Relaxed structures from a DFT study of N on O's site near the interface of amorphous HfO2 on amorphous InGaZn4O7

They can include metastable forms and reference structures, such as a clean host or a free molecule. Learned potentials proposed many of the starting structures, and made any amorphous part.

A periodic cell (Ga22Hf80In22NO313Zn88, charge +2, net moment 1 μB), relaxed in HSE06:
526
Lattice="11 11 0 -11 11 0 0 0 26.5684" pbc="T T T"
O -6.618 8.648 0.134
O 4.437 8.678 0.244
O -0.029 18.154 0.548
O 0.076 7.189 0.6
O 2.962 17.491 0.633
O 3.044 6.542 0.682
O 6.918 8.978 0.723
In 1.494 2.523 0.85
In 1.328 13.615 0.811
O -4.26 8.967 0.925
O -1.368 9.503 0.927
Zn -0.046 10.899 0.902
O -1.234 20.512 0.858
Zn 2.548 8.406 0.984
O 1.756 10.087 1.002
Zn -10.795 10.802 1.038
Zn -3.59 18.071 1.05
Zn -3.676 7.105 1.108
O -4.847 5.546 1.31
O -4.839 16.594 1.303
O 1.43 4.508 1.436
Zn -8.146 8.361 1.441
O 5.222 11.043 1.446
Zn 3.307 11.234 1.394
Zn 6 12.842 1.372
O -9.128 9.963 1.521
In 8.068 10.545 1.505
O -5.825 11.023 1.536
Zn -5.207 12.882 1.471
O 1.274 15.541 1.462
In -3.11 10.542 1.609
Zn 4.318 5.607 1.889
O -0.124 1.614 1.998
O -0.241 12.608 1.988
Zn 4.403 17.012 1.971
Zn 5.642 9.176 2.145
Zn -0.874 7.925 2.201
Zn -7.675 11.053 2.182
O 7.847 12.456 2.229
Zn -0.812 18.924 2.182
O -3.324 12.482 2.349
O 2.572 12.786 2.34
Zn -5.497 9.116 2.493
O -8.393 12.85 2.503
O -5.855 14.497 2.466
O 5.397 14.209 2.58
Ga -1.687 2.382 2.745
O -2.116 4.132 2.674
Zn -4.108 4.381 2.698
O -2.176 15.114 2.692
Zn -4.145 15.414 2.716
O -2.563 18.22 2.747
O -2.598 7.22 2.796
Ga -1.786 13.355 2.796
O -6.794 7.784 2.89
Zn 1.432 5.213 3.184
Zn 1.47 16.175 3.219
O 4.106 9.004 3.261
O 7.112 9.94 3.436
O 3.399 5.608 3.62
O -3.969 9.925 3.578
Zn 0.957 12.762 3.648
In 3.691 14.138 3.637
O 3.441 16.375 3.597
Zn 0.961 1.829 3.724
O 0.043 6.452 3.707
O 0.092 17.478 3.676
In -7.329 14.17 3.805
O -0.758 9.135 3.949
O -0.742 20.145 3.914
N 4.082 10.086 4.032
O -7.039 10.575 4.035
In -2.006 5.665 4.148
In -1.977 16.688 4.121
Zn 5.794 11.127 4.301
O 1.704 3.566 4.418
Zn -2.839 8.617 4.425
Zn 8.204 8.641 4.36
Zn -5.233 11.162 4.418
O 1.704 14.445 4.363
O -1.047 1.867 4.48
O -1.076 12.831 4.495
O -3.947 4.817 4.632
O -3.952 15.864 4.628
Ga 3.589 17.996 4.618
O 2.171 19.326 4.593
O 2.102 8.204 4.698
Zn 10.115 10.922 4.707
Ga 0.295 7.883 4.838
Zn -0.919 10.903 4.75
Ga 0.389 18.923 4.785
Ga 3.381 6.823 5.028
O 4.943 12.942 4.952
O -5.969 13.071 4.999
O -9.748 11.287 5.092
O 1.272 11.252 5.077
Ga 2.623 9.905 5.249
Ga -8.29 10.002 5.179
Zn 6.273 14.288 5.446
Zn -4.627 14.348 5.532
O -2.749 18.176 5.641
O -2.744 7.15 5.673
O -5.979 7.345 5.717
O 4.982 7.339 5.717
O -0.983 15.922 5.847
Zn 0.95 4.611 5.929
O -1.016 4.91 5.892
Zn 1.032 15.629 5.862
Zn -1.496 3.009 6.1
Zn -4.519 6.087 6.086
O -2.135 10.374 6.143
O 8.868 10.407 6.087
Zn -1.448 14.024 6.102
Zn -4.503 17.13 6.1
O 2.352 17.043 6.2
O 5.978 10.797 6.327
O 2.337 5.966 6.388
O -5.028 10.817 6.397
O 0.039 7.872 6.648
Ga 1.175 12.315 6.632
O 0.062 18.909 6.585
Ga 1.165 1.295 6.667
Zn 4.653 12.265 6.743
O -3.248 13.39 6.743
O 7.706 13.376 6.703
Zn -5.719 8.915 6.846
Zn 5.307 8.954 6.764
Zn -6.339 12.29 6.757
O 0.428 2.937 6.934
O 3.239 9.437 6.945
O -7.748 9.471 6.897
Ga 7.636 11.472 6.925
O 0.461 13.965 6.895
O 5.307 15.431 6.859
O -5.683 15.478 6.903
Ga -3.354 11.47 6.96
In -1.564 17.542 7.305
Zn -0.869 20.544 7.336
In -1.602 6.532 7.36
Zn -0.861 9.542 7.425
O -8.155 12.099 7.387
O 2.834 12.075 7.381
Zn 3.681 16.286 7.452
Zn 3.697 5.198 7.647
Zn 1.983 18.644 7.55
O 0.094 0.244 7.722
Zn 1.857 7.59 7.733
O 0.087 11.281 7.698
O -3.432 5.511 7.979
O -3.407 16.517 7.969
O -4.753 8.313 8.438
O 6.282 8.31 8.361
In -4.437 14.64 8.438
In 6.528 14.648 8.418
Ga -8.344 10.426 8.498
Ga 2.629 10.442 8.502
O -5.776 13.004 8.498
O 5.199 12.996 8.48
Zn 0.603 3.853 8.738
O -0.315 5.567 8.73
O 7.645 11.232 8.732
Zn 0.62 14.879 8.698
O -0.351 16.56 8.721
O -1.676 19.37 8.715
O -1.662 8.364 8.787
O -3.336 11.236 8.762
O 3.471 17.855 8.756
O 3.412 6.871 8.899
O 1.385 9.108 8.892
O 2.577 15.133 8.903
O 1.454 20.057 8.878
O 2.571 4.114 8.959
Zn -7.693 13.322 9.221
Zn 3.298 13.347 9.205
Ga 0.227 11.917 9.432
Ga 0.233 0.893 9.451
Zn 4.594 8.328 9.494
In -4.284 6.477 9.618
O -6.823 10.227 9.636
O 4.159 10.23 9.618
Zn -5.271 11.507 9.618
Zn 5.709 11.528 9.612
In -4.269 17.443 9.617
Zn -6.462 8.285 9.691
O -0.344 2.557 9.819
In 7.643 9.333 9.802
O -8.964 11.772 9.813
O 2.028 11.78 9.825
O -0.331 13.589 9.798
In -3.33 9.333 9.853
O -5.684 15.896 10.011
O 5.333 15.914 10.036
In -0.153 19.907 10.225
In -0.117 8.947 10.359
O -0.913 10.9 10.39
O 10.081 10.85 10.365
Zn 8.233 12.343 10.426
Zn -2.742 12.354 10.43
O -3.642 14.128 10.403
O 7.335 14.114 10.387
In 3.282 16.536 10.413
In 3.275 5.498 10.514
Ga -0.723 5.922 10.466
Ga -0.738 16.905 10.456
O -2.571 6.107 10.858
O -4.781 8.028 10.945
O 6.043 7.971 10.859
O -2.583 17.095 10.877
O -6.936 13.096 11.049
O 4.047 13.106 11.043
O 0.531 7.118 11.063
O -4.087 11.009 11.11
O 6.874 10.984 11.083
O 0.461 18.144 11.073
Zn -5.438 14.349 11.366
Zn 5.547 14.365 11.367
O -2.031 8.879 11.524
In 3.322 10.992 11.549
O -2.106 19.859 11.468
Zn -2.584 4.26 11.612
O -7.274 7.323 11.568
In -7.668 11.009 11.553
Zn -2.564 15.253 11.645
O -0.58 4.551 11.705
O -0.546 15.556 11.712
Zn -0.246 2.622 11.779
Zn -0.238 13.621 11.76
O 1.583 9.825 11.947
O -9.418 9.913 11.978
O 2.288 4.608 12.123
O 3.699 6.928 12.078
O 2.408 15.713 12.14
Zn 2.009 19.047 12.096
Zn 2.043 7.973 12.178
Zn 9.431 10.604 12.228
Zn -1.591 10.651 12.263
O -1.924 12.628 12.305
O 9.069 12.586 12.279
Zn -8.25 13.679 12.433
Zn 2.742 13.708 12.399
Zn -2.743 7.384 12.525
Zn -2.691 18.377 12.548
Ga -5.844 8.012 12.593
Ga 5.162 7.95 12.587
O 4.708 9.735 12.582
O -6.261 9.815 12.628
Zn 6.367 10.784 12.941
O 1.011 1.879 12.999
Zn -4.599 10.825 12.964
O 1.029 12.86 12.967
Zn 0.539 5.458 13.077
Zn 0.561 16.497 13.072
O -5.855 15.03 13.165
O 5.144 14.998 13.192
O -4.497 7.009 13.422
O 6.548 7.035 13.423
O -2.818 4.095 13.541
O 3.742 11.935 13.458
O -7.292 11.999 13.469
O -2.807 15.124 13.567
Zn 3.483 5.117 13.656
Zn -9.957 10.897 13.714
Zn 1.048 10.869 13.704
O 1.463 18.162 13.722
O 1.374 7.135 13.782
O -4.444 12.646 13.807
O 6.546 12.608 13.796
Ga 8.271 13.269 13.849
Zn 3.483 15.983 13.79
O -1.474 6.669 13.876
O -0.798 9.993 13.894
Ga -2.716 13.299 13.885
O -1.412 17.67 13.868
O -0.798 20.977 13.869
Zn -4.498 5.077 13.972
Zn -4.505 16.094 13.982
Zn -0.279 8.127 14.329
O -3.823 9.585 14.28
O 7.167 9.597 14.289
Zn -0.222 19.139 14.306
O 2.961 3.236 14.442
O 2.935 14.153 14.42
O -0.071 4.29 14.65
O -6.503 8.158 14.636
Zn -6.934 10.3 14.599
Zn 4.082 10.257 14.611
O -0.057 15.297 14.637
O 4.518 8.206 14.726
Hf 4.814 13.21 14.693
Hf -6.186 13.26 14.689
O 2.192 9.737 14.899
O -8.801 9.755 14.926
Hf 1.139 2.72 14.999
Hf 1.098 13.684 14.996
O 9.302 12.529 15.174
O -1.665 12.558 15.194
Hf -1.721 5.276 15.353
Hf 2.565 7.731 15.42
Hf -2.26 10.33 15.382
Hf 8.749 10.332 15.37
Hf -1.706 16.283 15.356
Hf 2.58 18.725 15.414
O 3.102 5.781 15.459
Hf -4.493 7.841 15.511
Hf 6.514 7.856 15.526
O 3.065 16.754 15.502
O -3.733 5.893 15.61
O 0.968 11.847 15.598
O -10.025 11.886 15.614
O -3.718 16.912 15.614
O -6.23 11.708 16.016
O 4.78 11.679 16.03
O -5.879 14.797 16.038
O 5.072 14.767 16.046
O -2.535 8.35 16.115
O 0.645 18.925 16.126
O -2.517 19.354 16.107
O -2.8 3.77 16.229
O 0.634 7.976 16.16
O -2.784 14.783 16.241
O -3.462 11.488 16.531
O -0.769 10.011 16.643
O 7.555 11.458 16.563
O -0.728 21.003 16.602
O 1.831 3.337 16.831
O 1.812 14.297 16.812
Hf -9.675 10.299 16.872
Hf 1.301 10.275 16.871
O -5.599 6.585 17.011
O 5.392 6.57 17.016
O -5.157 9.12 16.958
O 5.883 9.102 17.015
Hf 3.397 4.642 17.124
O -1.17 6.041 17.136
O -1.168 17.038 17.148
O -8.09 8.754 17.193
O 2.895 8.762 17.196
Hf -2.255 13.08 17.227
Hf 8.747 13.076 17.209
Hf 3.373 15.603 17.169
Hf -4.401 4.71 17.37
Hf -4.395 15.727 17.372
Hf -0.894 19.055 17.444
Hf -0.915 8.05 17.465
Hf -5.145 11.076 17.651
Hf 5.862 11.066 17.674
O -0.746 3.514 18.058
O -9.042 11.717 18.084
O 1.942 11.689 18.089
O -0.743 14.511 18.067
Hf -6.509 7.929 18.187
Hf 4.479 7.93 18.18
O -0.841 1.036 18.295
O 2.99 6.224 18.333
O -0.837 12.041 18.303
O 7.251 13.839 18.319
O -3.746 13.871 18.326
O 3.01 17.222 18.346
Hf 0.917 2.316 18.517
Hf 0.912 13.296 18.524
O -6.107 15.26 18.497
O 4.9 15.251 18.51
O 0.338 20.401 18.633
O -3.312 5.778 18.734
O 0.315 9.403 18.658
O -3.313 16.825 18.753
O -2.253 8.668 18.927
O -2.231 19.666 18.91
O -6.236 9.878 18.963
O 4.723 9.881 18.962
O -3.488 11.287 18.992
O 7.497 11.265 19.025
O 2.329 3.798 19.236
Hf -1.448 5.091 19.185
O -5.898 12.488 19.205
O 5.102 12.481 19.222
O 2.344 14.797 19.197
Hf -1.443 16.093 19.186
O 0.333 6.874 19.367
O 0.354 17.882 19.366
Hf -1.622 10.604 19.571
Hf 9.372 10.606 19.56
O -5.331 7.445 19.843
O 5.645 7.427 19.823
Hf 1.875 5.682 20.085
Hf -6.806 14.224 20.085
Hf 4.201 14.217 20.1
Hf 1.885 16.684 20.079
Hf -3.317 7.708 20.325
Hf 7.675 7.674 20.266
Hf -3.787 12.977 20.294
Hf 7.216 12.972 20.301
O -2.34 3.62 20.372
Hf 1.063 8.751 20.374
O -2.35 14.636 20.38
Hf 1.078 19.754 20.358
O 0.639 1.999 20.525
O -8.588 10.3 20.548
Hf -6.631 10.967 20.548
O 0.641 12.994 20.534
O 2.767 7.572 20.63
O 2.403 10.285 20.62
Hf 4.356 10.959 20.557
O 2.783 18.576 20.631
O -0.047 4.681 20.741
O -0.044 15.671 20.722
O -2.01 12.121 20.834
O 8.992 12.111 20.849
O -1.999 6.397 20.922
O -1.985 17.408 20.907
O -0.109 21.331 21.046
O -0.113 10.33 21.07
O -5.091 14.402 21.099
O 5.915 14.398 21.111
O 3.604 5.015 21.189
O -7.66 12.656 21.178
O 3.339 12.652 21.19
O 3.596 15.99 21.183
O -2.612 9.514 21.308
O 8.359 9.506 21.283
O -4.824 11.517 21.42
O 6.17 11.499 21.43
Hf -0.982 2.727 21.57
Hf -0.994 13.727 21.567
Hf -6.286 7.411 21.672
Hf 4.708 7.369 21.651
Hf -9.405 11.695 21.82
O 4.732 9.427 21.879
O -6.267 9.457 21.902
Hf 1.588 11.707 21.856
O -0.027 7.971 22.096
O 6.728 7.962 22.144
O -0.042 18.993 22.079
O -4.264 8.007 22.188
O 1.434 5.955 22.343
O 1.425 16.952 22.302
Hf -0.739 5.885 22.431
Hf -0.736 16.886 22.418
O -5.227 5.902 22.639
O 5.742 5.874 22.663
Hf 6.6 10.019 22.688
Hf -4.387 10.064 22.727
O -3.113 13.527 22.666
O 7.88 13.539 22.662
Hf -1.12 20.872 22.828
O -0.133 1.164 22.941
Hf -1.073 9.861 22.882
Hf -4.426 15.055 22.94
Hf 6.575 15.093 22.946
O 1.797 3.323 23.018
O -9.324 9.733 22.996
O -0.144 12.172 22.952
O 1.807 14.272 22.976
O 1.538 9.742 23.084
Hf 2.999 15.724 23.132
O -0.666 3.94 23.194
Hf 3.032 4.731 23.153
O -0.659 14.947 23.191
O -2.682 5.514 23.428
O 3.591 7.308 23.357
O -2.699 16.486 23.381
O 3.583 18.282 23.355
Hf 1.569 7.718 23.485
O 8.277 10.89 23.543
Hf 1.55 18.724 23.456
O -2.686 10.888 23.568
O -6.338 14.485 23.628
O 4.66 14.519 23.629
O -2.116 8.277 23.834
O -8.633 12.021 23.771
O 2.379 11.975 23.815
O -2.203 19.315 23.81
Hf -3.858 7.092 24.107
Hf -3.851 18.048 24.063
O -5.25 11.602 24.228
O 5.718 11.551 24.227
Hf 0.581 2.489 24.474
O 5.929 8.807 24.498
O -4.923 8.903 24.517
Hf 0.557 13.519 24.455
O -0.024 17.735 24.481
O 0.039 6.747 24.552
Hf 7.797 12.543 24.603
Hf -3.221 12.512 24.654
O -0.196 20.662 24.703
Hf -6.93 12.896 24.835
Hf 4.041 12.952 24.837
O 2.476 16.709 24.847
Zn -1.829 4.165 24.882
O 2.586 5.727 24.906
O -0.231 9.717 24.852
O -3.795 14.591 24.941
O 7.206 14.604 24.938
Zn -1.842 15.166 24.882
Hf -9.144 10.447 24.977
O -1.434 2.127 25.094
Hf 1.79 10.473 25.081
O -1.453 13.144 25.096
O 5.652 6.117 25.261
O -5.379 6.153 25.253
O 2.239 8.446 25.305
O 2.164 19.429 25.27
Hf 4.054 7.25 25.436
Hf -7.073 7.193 25.465
O 2.425 2.91 25.612
O 2.419 13.937 25.605
Hf -1.137 19.109 25.632
O 0.026 4.138 25.743
Hf -1.134 8.103 25.69
O -7.321 11.042 25.74
O 3.67 11.113 25.845
O 0.014 15.122 25.753
O -2.775 6.984 25.938
O -2.745 17.912 25.868
O 0.84 0.89 26.038
Hf 5.622 10.242 25.97
O 0.757 12.005 26.007
Hf -5.432 10.2 26.061
Zn -5.044 15.404 26.227
Zn 5.924 15.427 26.231
O -3.691 11.379 26.309
O 7.319 11.415 26.264
O 5.146 13.62 26.342
Hf 1.145 5.664 26.359
O -5.863 13.619 26.36
Hf 1.106 16.696 26.376
